Computed values

With r²SCAN, we obtain for a freestanding 2.88 nm (001) film of Al₃Hf [No. 139] (D0_22, 13-layer slab with Al termination on both sides, T = 300 K, transport along [010], atomic-sphere projection) a layer-resolved ballistic conductance fraction (layer 1 from the top, Al plane) of 4.8 %, a fraction of the ballistic conductance carried by layer 2 from the top (Al/Hf) of 13.1 %, a layer-resolved ballistic conductance fraction (layer 3 from the top, Al plane) of 2.2 %, a fraction of the ballistic conductance carried by layer 4 from the top (Al/Hf) of 13.1 %, a layer-resolved ballistic conductance fraction (layer 5 from the top, Al plane) of 2.5 % and a fraction of the ballistic conductance carried by layer 6 from the top (Al/Hf) of 13.1 %. Calculations on a freestanding 3.07 nm (111) film of Al₃Sc [No. 221] (13 atomic planes, ordered array of 3.5 F adatoms per nm² on the upper surface, at 300 K, current flow in the [10-1] direction, resolved by projecting onto atom-centered spheres) with r²SCAN yield a fraction of the ballistic conductance carried by layer 6 from the top (Al/Sc) of 8.3 %, a fraction of the ballistic conductance carried by layer 7 from the top (Al/Sc) of 7.9 %, a fraction of the ballistic conductance carried by layer 8 from the top (Al/Sc) of 7.4 %, a fraction of the ballistic conductance carried by layer 9 from the top (Al/Sc) of 7.4 %, a fraction of the ballistic conductance carried by layer 10 from the top (Al/Sc) of 6.3 % and a fraction of the ballistic conductance carried by layer 11 from the top (Al/Sc) of 6.1 %. Calculations on a free-standing 1.7 nm diameter [100] nanowire of TaP [I41md] (48 atoms per repeat, as Ta24P24, 300 K, current along the wire, by projection on atomic spheres) with r²SCAN (remark: magnetic here, unlike the bulk, perhaps spuriously) yield a fraction of the ballistic conductance carried by undercoordinated atoms of 67.0 %. Calculations on a free-standing 4.96 nm thick (010) film of TiSi2 [Cmcm] (36 atomic layers, both faces Si-terminated and cut 1.99 Å above the next Ti layer, 300 K, current along [100], by projection on atomic spheres) with r²SCAN yield a layer-resolved ballistic conductance fraction (layer 13 from the top, Si plane) of 0.4 %, a layer-resolved ballistic conductance fraction (layer 14 from the top, Si plane) of 0.4 %, a layer-resolved ballistic conductance fraction (layer 15 from the top, Ti plane) of 4.9 %, a layer-resolved ballistic conductance fraction (layer 16 from the top, Si plane) of 1.1 %, a layer-resolved ballistic conductance fraction (layer 17 from the top, Ti plane) of 5.0 % and a layer-resolved ballistic conductance fraction (layer 18 from the top, Si plane) of 0.4 %. Calculations on a freestanding 0.46-nm-diameter nanowire oriented along the [100] direction of W₂N [No. 141] (6 atoms per unit cell, composition W₄N₂, T = 300 K, transport along the wire axis, projected onto atomic spheres) with r²SCAN (remark: magnetic here, unlike the bulk, perhaps spuriously; another spin state competes) yield a fraction of the ballistic conductance carried by undercoordinated atoms of 40.0 %.